We ran HSE06 on As at the Te position (site 1 of 5) in rhombohedral ordered Cd0.2Hg0.2Zn0.6Te in #160 (1 in 20) and found that its computed largest spacing between adjacent energy levels near the Fermi level is 1.255 eV and its computed energy gap between occupied and unoccupied states is 0.000 eV.
When the (010) surface of orthorhombic CoPt2Cu4 intermetallic in #71 (3.6 Å film) is calculated with PBEsol+DMFT, the largest long-lived d-shell local moment in the paramagnetic state is 1.877 μB and the largest instantaneous d-electron local moment is 1.966 μB.
When cubic Ba3AlO (barium aluminum oxide) in #221 is calculated with HSE06, the ΔH_f is -1.09 eV/atom.
We ran v2-sregTM on the (10-10) rhombohedral CaC6 surface (3.7 Å film) and found that its electronic density of states near the Fermi level (within about 0.2 eV) is 0.119 states/eV per atom.
We ran optB88-vdW on Sc at the Zr position (6-fold site) in hexagonal zirconium monoxide (16.7% Sc) and found that its electronic density of states near the Fermi level (within about 0.4 eV) is 0.305 states/eV per atom.
We ran vdW-DF3-opt2 on trigonal LiGeBiTe3 in #156 and found that its hole eff. mass (directional harmonic avg.) is 0.344 m0.
We ran vdW-DF-cx on the (100) surface of orthorhombic Pd6CuZn2 intermetallic in #69 (4.0 Å film) (remark: doubtful: it includes the strain energy of another functional's geometry) and found that its surface energy γ is 2.05 J/m^2.
When the (10-11) surface of rhombohedral Au6Zn8Ga intermetallic in #148 (11.9 Å film) is calculated with r2SCAN+SOC (remark: doubtful: the cells may differ in a second way, such as a distortion that only some of them made, so their differences needn't come from the stated change), the electronic density of states near the Fermi level (within about 0.2 eV) is 0.269 states/eV per atom.
When Ag at the Zn position in beta-zinc oxalate (1 in 4) is calculated with r2SCAN+D3(BJ), the energy of substitution is 3.56 eV.
When a (001) thin film of Ta2Pt4Ni3 intermetallic (about 8 Å thick (on the ordered crystal's own axes), with Cu for the outermost Ni) is calculated with r2SCAN, the workfunction is 4.94 eV.
When I at the Te position in cubic CuSbTe in #198 (1 in 8) is calculated with PBEsol, the electronic density of states near the Fermi level (within about 0.4 eV) is 0.490 states/eV per atom.
We ran MACE-MPA-0 (machine-learned potential) on Lu at the Ti position in tetragonal STO in #140 (1 in 8) and found that its energy of substitution is 1.01 eV.
When the (100) surface of orthorhombic RbK2I3 (rubidium potassium iodide) in #71 (10.0 Å film) is calculated with r2SCAN+rVV10+SOC (remark: doubtful: it includes the strain energy of another functional's geometry), the surface energy γ is 0.25 J/m^2.
We ran r2SCAN on the (110) surface of cubic UCo intermetallic in #199 (4.4 Å film) (remark: doubtful) and found that its maximum spin magnetic moment on a single atom is 2.155 μB.
When Hf substituting for Ta in Ta4Mo5 in I4/mmm (1 in 12) is calculated with HSE06, the electronic density of states near the Fermi level (within about 0.4 eV) is 0.574 states/eV per atom.
When the (11-20) surface of BeCdHgS3 in P3m1 (3.9 Å film) is calculated with LDA, the computed minimum vertical band gap is 2.192 eV.